Relaxed structures from a DFT study of Cd on In's site at the P core of the 30° Shockley partial in InP (F-43m)

They can include metastable forms and reference structures, such as a clean host or a free molecule. Learned potentials proposed many of the starting structures, and made any amorphous part.

The defect in the dipole's cell (CdIn287P288, net moment 1 μB), relaxed in r2SCAN:
576
Lattice="22.3452 -20.4671 0.9988 21.172 20.4671 -0.9253 0 0 16.707" pbc="T T T"
P 13.006 9.787 -0.407
P 27.513 9.777 -0.252
In 15.432 10.63 -0.281
In 29.908 10.647 -0.335
P 15.465 13.196 -0.256
P 17.891 6.381 -0.232
P 25.141 6.374 -0.192
In 20.306 7.221 -0.192
In 27.543 7.225 -0.247
P 20.283 9.779 -0.208
In 22.696 10.626 -0.201
P 22.7 13.183 -0.161
In 17.891 14.041 -0.176
In 25.106 14.036 -0.194
In 25.208 3.82 -0.128
P 17.963 16.602 -0.084
P 25.132 16.589 -0.109
In 20.39 17.469 -0.059
In 15.816 0.416 0.04
In 22.935 0.412 0.027
P 13.5 -0.5 0.127
In 27.99 -2.986 0.244
In 13.557 -3.015 0.311
P 30.527 -7.232 0.394
P 32.976 -3.749 0.381
In 11.177 -6.553 0.491
In 32.947 -6.335 0.488
P 11.232 -4.047 0.511
P 8.739 -7.283 0.626
In 6.352 -3.004 0.744
In 35.417 -2.934 0.846
P 6.375 -0.445 0.896
In 4.053 0.47 1.004
P 42.944 -0.437 1.092
In 40.549 0.426 1.152
P 4.407 3.004 1.246
P 35.61 -0.396 1.26
In 6.869 3.825 1.301
P 6.923 6.385 1.421
In 35.927 3.897 1.515
P 35.971 6.443 1.557
In 9.363 7.201 1.609
P 9.962 -0.646 1.675
P 11.885 2.91 1.698
P 33.525 3.125 1.693
In 31.145 7.289 1.71
P 31.132 9.831 1.735
In 11.795 10.665 1.662
In 14.291 3.811 1.824
P 14.24 6.375 1.755
P 28.762 6.387 1.833
In 16.661 7.221 1.844
P 16.651 9.784 1.818
In 26.31 10.627 1.844
P 19.179 2.973 1.947
In 28.818 3.831 1.902
P 21.523 6.374 1.904
In 23.932 7.222 1.897
P 23.903 9.777 1.885
In 19.071 10.629 1.878
P 19.091 13.19 1.916
P 26.305 13.18 1.88
In 21.506 14.043 1.935
P 31.267 -0.457 1.997
P 26.425 2.968 1.963
In 21.588 3.819 1.969
P 21.565 16.602 2.027
In 23.979 17.469 2.002
P 24.176 -0.444 2.113
In 12.253 0.39 2.119
In 19.347 0.424 2.137
In 26.57 0.415 2.084
In 21.937 -16.619 2.245
P 16.956 -0.428 2.184
P 19.525 -17.483 2.291
P 22.006 -14.062 2.333
In 24.425 -13.213 2.339
In 21.994 -6.392 2.339
P 21.927 -3.838 2.262
In 17.1 -2.978 2.302
In 24.338 -2.995 2.273
In 33.509 0.659 2.329
In 17.204 -13.187 2.396
P 24.445 -10.653 2.371
P 17.203 -10.636 2.425
In 19.612 -9.79 2.375
In 26.867 -9.812 2.416
P 26.855 -7.251 2.385
P 19.583 -7.237 2.357
P 14.715 -3.861 2.418
P 29.23 -3.843 2.361
In 31.647 -2.961 2.403
In 14.756 -6.407 2.453
In 29.276 -6.402 2.462
In 9.965 -3.103 2.495
P 31.726 -10.686 2.56
In 12.376 -9.814 2.57
P 12.358 -7.27 2.614
P 34.163 -7.222 2.602
In 7.534 -6.436 2.723
In 36.598 -6.405 2.823
P 7.558 -3.891 2.785
In 7.827 0.415 2.821
P 36.659 -3.842 2.913
In 39.107 -3.009 3.012
P 2.958 -0.438 3.108
P 39.365 -0.459 3.23
In 0.574 0.436 3.158
In 36.98 0.381 3.331
P 8.132 2.924 3.379
P 37.099 2.962 3.564
In 10.596 3.713 3.725
P 10.582 6.304 3.72
In 34.776 7.276 3.664
In 32.378 3.988 3.812
P 32.348 6.513 3.8
In 12.999 7.203 3.825
P 13.005 9.782 3.769
In 29.928 10.658 3.837
P 17.884 6.371 3.946
In 27.555 7.238 3.924
P 27.526 9.792 3.923
In 15.43 10.63 3.897
P 15.456 13.197 3.923
P 15.521 2.965 3.957
P 30.038 2.968 3.973
In 17.944 3.811 4.02
In 25.216 3.822 4.045
P 25.152 6.378 3.983
In 20.301 7.219 3.985
P 20.285 9.779 3.967
In 22.698 10.632 3.975
P 22.714 13.192 4.013
In 17.881 14.038 4.007
In 25.125 14.052 3.981
In 30.121 0.392 4.127
P 22.817 2.969 4.065
P 17.945 16.598 4.106
P 25.19 16.613 4.064
In 20.368 17.462 4.124
P 27.737 -0.453 4.207
P 20.593 -0.437 4.21
In 15.657 0.417 4.228
In 22.984 0.418 4.198
P 23.127 -17.474 4.333
In 25.553 -16.613 4.339
In 20.721 -2.989 4.348
In 18.321 -16.624 4.391
P 25.628 -14.056 4.433
In 20.801 -13.207 4.427
P 23.208 -7.244 4.435
P 18.323 -3.841 4.381
P 25.564 -3.848 4.38
In 27.979 -2.998 4.423
P 13.22 -0.439 4.363
P 18.391 -14.064 4.47
In 28.057 -13.214 4.498
P 20.814 -10.648 4.461
P 28.091 -10.649 4.516
In 16.006 -9.799 4.528
In 23.229 -9.801 4.455
P 15.98 -7.253 4.523
In 18.38 -6.392 4.45
In 25.626 -6.405 4.462
P 32.989 -3.733 4.547
In 13.48 -2.985 4.476
P 13.604 -10.653 4.625
In 30.519 -9.801 4.628
P 30.532 -7.225 4.568
In 11.119 -6.358 4.678
In 32.951 -6.322 4.66
P 11.063 -3.774 4.703
P 8.736 -7.259 4.802
In 6.437 -3 4.912
In 35.456 -2.978 5.012
P 6.726 -0.44 5.011
In 4.287 0.427 5.141
In 33.593 0.651 5.141
P 42.878 -0.445 5.292
In 40.495 0.43 5.363
P 4.444 2.983 5.41
P 35.839 -0.473 5.466
In 6.888 3.813 5.462
P 6.932 6.378 5.583
In 35.958 3.906 5.668
P 35.981 6.449 5.739
In 9.367 7.199 5.779
In 11.794 10.666 5.837
P 11.837 2.885 5.914
P 33.573 3.101 5.869
P 14.228 6.355 5.939
In 31.142 7.297 5.907
P 31.132 9.838 5.919
In 14.271 3.786 6.023
In 28.816 3.834 6.039
P 28.761 6.391 6.008
In 16.653 7.21 6.021
P 16.648 9.774 5.993
In 26.31 10.624 6.018
P 19.189 2.974 6.122
P 26.425 2.97 6.139
In 21.597 3.82 6.143
P 21.525 6.376 6.077
In 23.934 7.222 6.068
P 23.903 9.777 6.06
In 19.069 10.623 6.053
P 19.095 13.184 6.088
P 26.301 13.177 6.061
In 21.511 14.042 6.107
P 31.478 -0.383 6.204
P 21.575 16.602 6.192
In 23.988 17.478 6.161
P 16.973 -0.437 6.276
P 24.169 -0.444 6.312
In 19.363 0.424 6.266
In 26.557 0.417 6.288
In 21.926 -16.614 6.426
P 19.514 -17.48 6.469
P 22.002 -14.056 6.511
In 24.418 -13.199 6.518
P 24.446 -10.641 6.547
P 19.585 -7.236 6.544
In 21.996 -6.393 6.522
P 14.714 -3.859 6.537
P 21.931 -3.838 6.451
P 29.258 -3.817 6.532
In 17.103 -2.988 6.455
In 24.34 -2.996 6.455
In 17.214 -13.185 6.572
P 17.208 -10.636 6.612
In 19.616 -9.79 6.556
In 26.87 -9.8 6.595
P 26.865 -7.237 6.562
In 14.762 -6.409 6.607
In 29.288 -6.382 6.635
In 31.677 -2.914 6.57
In 12.106 0.399 6.551
P 31.728 -10.688 6.732
In 12.378 -9.818 6.706
P 12.363 -7.275 6.706
P 34.161 -7.221 6.776
In 7.531 -6.448 6.91
In 9.933 -3.101 6.929
In 36.597 -6.412 7.011
P 7.531 -3.903 7.005
P 36.652 -3.85 7.114
In 39.092 -2.998 7.201
P 3.003 -0.427 7.197
In 7.683 0.445 7.24
In 0.611 0.436 7.279
P 39.315 -0.444 7.457
In 36.936 0.466 7.569
P 8.092 2.966 7.579
P 9.935 -0.627 7.745
P 37.106 3.015 7.751
In 34.767 7.294 7.837
In 10.57 3.737 7.941
P 10.574 6.321 7.899
P 13.006 9.786 7.944
In 32.368 3.907 7.953
P 32.361 6.456 7.971
In 12.996 7.209 8.006
In 29.91 10.649 8.016
P 15.554 2.973 8.135
P 30.008 3.004 8.146
P 17.893 6.386 8.123
In 27.545 7.226 8.1
P 20.285 9.782 8.145
P 27.515 9.779 8.1
In 15.434 10.624 8.075
P 15.468 13.189 8.099
In 30.202 0.461 8.242
P 22.811 2.968 8.244
In 17.963 3.832 8.194
In 25.211 3.822 8.219
P 25.142 6.376 8.16
In 20.31 7.225 8.16
In 22.698 10.629 8.152
P 22.702 13.186 8.191
In 17.893 14.037 8.179
In 25.109 14.038 8.159
P 25.135 16.593 8.243
P 17.968 16.598 8.272
In 20.394 17.467 8.297
P 20.544 -0.432 8.39
P 27.813 -0.434 8.37
In 15.861 0.437 8.383
In 22.943 0.415 8.378
P 23.14 -17.474 8.498
In 25.566 -16.615 8.498
In 20.703 -2.983 8.524
P 13.525 -0.481 8.473
In 18.342 -16.612 8.576
P 25.633 -14.057 8.598
In 20.807 -13.201 8.609
P 20.822 -10.644 8.64
In 23.236 -9.796 8.636
P 23.219 -7.238 8.614
In 18.366 -6.386 8.628
In 25.636 -6.395 8.639
P 18.299 -3.832 8.559
P 25.582 -3.837 8.557
In 27.999 -2.985 8.592
P 18.398 -14.056 8.651
In 28.064 -13.224 8.666
P 28.092 -10.656 8.689
In 15.99 -9.79 8.704
P 15.96 -7.239 8.701
P 30.528 -7.226 8.743
P 32.97 -3.743 8.726
In 13.556 -3.032 8.65
P 13.577 -10.622 8.804
In 30.517 -9.803 8.799
In 11.182 -6.558 8.847
In 32.948 -6.332 8.837
P 11.231 -4.046 8.863
P 8.741 -7.28 8.979
In 6.355 -3.002 9.101
In 35.415 -2.963 9.188
P 6.401 -0.441 9.242
In 4.068 0.469 9.354
P 42.962 -0.441 9.456
In 40.574 0.427 9.516
P 35.656 -0.416 9.616
P 4.411 3.005 9.598
In 6.868 3.83 9.663
P 6.923 6.391 9.771
In 35.962 3.914 9.862
P 35.976 6.454 9.91
P 9.991 -0.63 9.988
In 9.361 7.212 9.96
In 11.796 10.666 10.014
P 11.89 2.916 10.064
P 33.546 3.157 10.072
P 14.243 6.38 10.112
In 31.142 7.298 10.058
P 31.133 9.838 10.089
In 14.298 3.817 10.195
In 28.808 3.841 10.241
P 28.76 6.395 10.185
In 16.665 7.223 10.202
In 23.932 7.226 10.248
P 16.654 9.785 10.174
P 23.905 9.782 10.238
In 19.074 10.63 10.233
In 26.312 10.632 10.196
P 26.31 13.186 10.233
P 19.183 2.977 10.304
P 26.421 2.972 10.315
In 21.59 3.823 10.321
P 21.524 6.378 10.256
P 19.095 13.19 10.27
In 21.51 14.043 10.29
P 31.308 -0.449 10.406
In 26.571 0.42 10.433
P 21.571 16.602 10.382
In 23.985 17.47 10.359
P 16.958 -0.425 10.53
P 24.177 -0.441 10.468
In 12.278 0.4 10.499
In 19.349 0.427 10.483
In 33.547 0.679 10.505
P 19.536 -17.482 10.646
In 21.946 -16.616 10.601
P 21.93 -3.835 10.618
In 24.341 -2.993 10.626
P 22.01 -14.059 10.688
In 17.213 -13.181 10.749
In 24.428 -13.209 10.694
P 24.448 -10.649 10.725
In 19.615 -9.787 10.729
P 19.586 -7.234 10.713
P 26.86 -7.245 10.74
In 21.996 -6.389 10.694
P 29.24 -3.833 10.716
In 17.1 -2.976 10.65
P 17.206 -10.632 10.781
In 26.87 -9.808 10.771
In 14.755 -6.4 10.801
In 29.282 -6.398 10.814
P 14.712 -3.852 10.763
In 31.666 -2.978 10.768
P 31.725 -10.678 10.908
In 12.376 -9.805 10.924
In 9.975 -3.088 10.852
P 12.357 -7.26 10.974
P 34.164 -7.222 10.951
In 7.539 -6.428 11.077
P 7.568 -3.88 11.138
In 36.6 -6.412 11.176
In 7.843 0.435 11.17
P 36.661 -3.846 11.262
In 39.11 -3.016 11.365
P 2.977 -0.438 11.461
In 0.592 0.436 11.516
P 39.368 -0.462 11.586
In 37.002 0.41 11.676
P 8.148 2.939 11.728
P 37.116 2.978 11.917
In 34.778 7.282 12.017
In 10.617 3.742 12.108
P 10.581 6.329 12.062
P 13.008 9.79 12.122
In 32.342 4.007 12.163
P 32.346 6.525 12.152
In 13.001 7.212 12.184
In 29.927 10.669 12.189
P 15.524 2.969 12.318
P 30.014 2.987 12.327
P 17.888 6.375 12.302
P 25.149 6.383 12.335
In 20.303 7.221 12.34
In 27.549 7.246 12.275
P 20.288 9.781 12.322
P 27.526 9.798 12.276
In 15.432 10.634 12.253
In 22.701 10.634 12.33
P 15.458 13.201 12.279
In 25.129 14.055 12.336
P 22.811 2.971 12.418
In 17.941 3.814 12.377
In 25.207 3.828 12.395
P 22.718 13.194 12.367
In 17.885 14.038 12.361
P 25.197 16.615 12.418
In 22.97 0.42 12.546
In 30.095 0.422 12.488
P 17.947 16.598 12.461
In 20.371 17.461 12.478
P 27.729 -0.454 12.56
P 20.58 -0.435 12.563
In 15.641 0.413 12.573
P 23.134 -17.474 12.688
In 18.344 -16.616 12.745
In 25.558 -16.614 12.694
P 18.316 -3.836 12.735
P 25.566 -3.846 12.735
In 20.714 -2.986 12.7
P 13.233 -0.416 12.708
P 18.395 -14.058 12.825
P 25.632 -14.056 12.787
In 20.806 -13.203 12.782
P 20.816 -10.645 12.816
In 23.231 -9.798 12.81
P 23.209 -7.241 12.79
In 18.376 -6.387 12.803
In 25.628 -6.403 12.817
In 27.983 -3 12.779
In 13.481 -2.942 12.82
In 28.061 -13.215 12.855
P 28.092 -10.65 12.87
In 16.004 -9.791 12.881
P 15.976 -7.245 12.875
P 30.529 -7.226 12.923
P 32.985 -3.751 12.911
P 13.603 -10.648 12.978
In 30.519 -9.804 12.982
In 11.117 -6.328 13.037
In 32.952 -6.341 13.017
P 11.062 -3.744 13.069
P 8.739 -7.249 13.156
In 6.445 -2.994 13.271
In 35.444 -2.996 13.354
P 6.745 -0.437 13.363
In 4.305 0.427 13.497
P 42.88 -0.445 13.643
In 40.497 0.432 13.718
In 33.548 0.672 13.666
P 35.788 -0.463 13.765
P 4.449 2.983 13.764
In 6.897 3.804 13.82
P 6.938 6.373 13.936
In 35.97 3.91 14.02
P 35.977 6.451 14.093
In 9.372 7.201 14.134
P 11.825 2.889 14.235
P 33.562 3.135 14.208
In 11.797 10.665 14.192
P 14.233 6.362 14.291
In 31.134 7.308 14.26
P 16.651 9.779 14.347
P 31.129 9.846 14.27
In 14.228 3.785 14.367
In 28.793 3.848 14.401
P 21.524 6.375 14.432
P 28.753 6.401 14.36
In 16.653 7.215 14.376
In 23.932 7.222 14.424
P 23.902 9.776 14.415
In 19.072 10.625 14.408
In 26.308 10.624 14.374
P 19.097 13.186 14.443
P 26.3 13.175 14.416
P 19.185 2.974 14.477
P 26.409 2.971 14.489
In 21.592 3.819 14.499
In 21.512 14.043 14.461
P 21.577 16.602 14.546
In 23.99 17.478 14.515
P 16.957 -0.431 14.634
P 31.428 -0.406 14.552
In 19.346 0.422 14.623
In 26.531 0.419 14.636
P 24.148 -0.447 14.658
P 19.518 -17.479 14.827
In 21.932 -16.613 14.782
P 21.924 -3.838 14.803
In 17.087 -2.979 14.808
In 24.333 -2.997 14.808
P 22.003 -14.056 14.865
In 17.213 -13.182 14.927
In 24.421 -13.2 14.872
P 24.447 -10.642 14.901
In 19.613 -9.788 14.91
P 19.581 -7.234 14.896
P 26.865 -7.239 14.917
In 21.991 -6.392 14.875
P 14.699 -3.848 14.887
P 29.255 -3.82 14.892
In 31.68 -2.945 14.942
Cd 12.091 0.409 14.9
P 17.204 -10.633 14.965
In 26.871 -9.802 14.95
In 14.756 -6.393 14.959
In 29.288 -6.388 14.993
P 31.729 -10.686 15.086
In 12.375 -9.811 15.059
P 12.36 -7.268 15.058
P 34.163 -7.223 15.134
In 7.529 -6.444 15.265
In 9.927 -3.051 15.307
In 36.595 -6.401 15.363
P 7.534 -3.904 15.361
P 36.642 -3.835 15.467
P 3.003 -0.427 15.547
In 39.087 -2.997 15.551
In 0.611 0.436 15.63
In 7.696 0.419 15.615
P 39.279 -0.439 15.79
In 36.891 0.464 15.93
P 8.091 2.953 15.935
P 9.939 -0.607 16.147
P 37.094 3.013 16.106
In 34.763 7.291 16.196
In 10.576 3.73 16.25
In 32.348 3.913 16.327
P 10.572 6.322 16.256
P 32.354 6.461 16.316
In 12.993 7.208 16.353
P 15.538 2.961 16.475
P 29.99 3.004 16.49
In 17.944 3.823 16.544
In 30.158 0.462 16.604
P 22.808 2.966 16.599
P 20.535 -0.432 16.746
P 27.777 -0.439 16.707
P 23.14 -17.476 16.853
In 18.333 -16.614 16.93
In 25.568 -16.617 16.851
P 18.291 -3.83 16.911
P 25.574 -3.841 16.908
In 20.695 -2.984 16.877
P 18.393 -14.057 17.005
P 25.635 -14.059 16.951
In 20.804 -13.203 16.961
In 28.068 -13.229 17.018
P 28.093 -10.661 17.044
P 20.819 -10.646 16.992
In 23.233 -9.798 16.989
P 23.214 -7.241 16.966
In 18.36 -6.383 16.982
In 25.632 -6.399 16.993
In 15.987 -9.787 17.057
P 15.954 -7.235 17.052
P 13.575 -10.625 17.154
In 30.519 -9.809 17.156
